DFT results

According to r2SCAN+D3(BJ), 2H-NbSe2 in P63/mmc (+4.5% uniaxial strain along [1-100]) has a mean lateral strain ε_lat of -1.057 %.
According to HSE06, wurtzite zinc selenide ([112̄0] axis strained uniaxially by -1.5%) has a mean lateral strain ε_lat of 0.424 %.
According to r2SCAN, In3Ga3PAs5 in R3 (+1% uniaxial strain along [0001]) has a mean lateral strain ε_lat of -0.181 %.
At the r2SCAN level, trigonal Cu₂Au₃ in No. 164 ([112̄0] axis strained uniaxially by +2.4%) shows a mean lateral strain ε_lat of -1.147 %.
At the r2SCAN level, TiRh in P4/mmm (+1.5% uniaxial strain along [001]) shows a mean lateral strain ε_lat of -0.542 %.
According to r2SCAN, tetragonal Ag₂ScO₄ in No. 88 ([001] axis strained uniaxially by -1.5%) has a mean lateral strain ε_lat of 0.471 %.
According to PBEsol, rhombohedral ZrHf₃CN₂ in No. 160 ([112̄0] axis strained uniaxially by +4.5%) has a mean lateral strain ε_lat of -1.036 %.
At the r2SCAN level, rhombohedral CuRhMg₂O₆ in No. 146 ([112̄0] axis strained uniaxially by +1%) shows a mean lateral strain ε_lat of -0.331 %.
According to r2SCAN, orthorhombic Nb₁₁Ti in No. 65 ([100] axis strained uniaxially by -1%) has a mean lateral strain ε_lat of 0.434 %.
At the r2SCAN level, tetragonal CuCa₃N₂O in No. 123 ([001] axis strained uniaxially by +3%) shows a mean lateral strain ε_lat of -0.651 %.
At the PBEsol level, hcp Ni in P63/mmc (+1.5% uniaxial strain along [0001]) shows a mean lateral strain ε_lat of -0.384 %.
According to r2SCAN+D3(BJ), 6R-tantalum diselenide ([112̄0] axis strained uniaxially by -0.5%) has a mean lateral strain ε_lat of 0.100 %.
According to r2SCAN, trigonal Al₂Ni₃PdTi₂ in No. 156 ([11̄00] axis strained uniaxially by -2%) has a mean lateral strain ε_lat of 0.632 %.
According to r2SCAN, trigonal GeSi₅ in No. 156 ([112̄0] axis strained uniaxially by -2.4%) has a mean lateral strain ε_lat of 0.421 %.
At the r2SCAN+D3(BJ) level, trigonal Sn₃TiS₈ in No. 156 ([11̄00] axis strained uniaxially by +1%) shows a mean lateral strain ε_lat of -0.258 %.
At the HSE06 level, rhombohedral Zn₅CdS₆ in No. 146 ([112̄0] axis strained uniaxially by +1.5%) shows a mean lateral strain ε_lat of -0.453 %.
According to r2SCAN, trigonal NbSi₂O₆ in No. 162 ([0001] axis strained uniaxially by +1.5%) has a mean lateral strain ε_lat of -0.357 %.
At the r2SCAN level, hexagonal hafnium nitride in No. 194 ([0001] axis strained uniaxially by -0.75%) shows a mean lateral strain ε_lat of 0.130 %.
At the r2SCAN level, tetragonal Ni₂Rh₄Ti₂B in No. 139 ([110] axis strained uniaxially by +2%) shows a mean lateral strain ε_lat of -0.664 %.
According to HSE06, hexagonal silica in No. 182 ([11̄00] axis strained uniaxially by -2%) has a mean lateral strain ε_lat of -0.112 %.
At the HSE06 level, 27H-silicon carbide in No. 156 ([112̄0] axis strained uniaxially by +0.5%) shows a mean lateral strain ε_lat of -0.073 %.
At the HSE06 level, NaLaIn2I6 in R3 (-4.5% uniaxial strain along [0001]) shows a mean lateral strain ε_lat of 1.351 %.
At the HSE06 level, chalcopyrite magnesium silicon phosphide in No. 122 ([110] axis strained uniaxially by -1.5%) shows a mean lateral strain ε_lat of 0.549 %.
At the HSE06+D3 level, trigonal GaTlSSe in No. 156 ([11̄00] axis strained uniaxially by +0.75%) shows a mean lateral strain ε_lat of -0.266 %.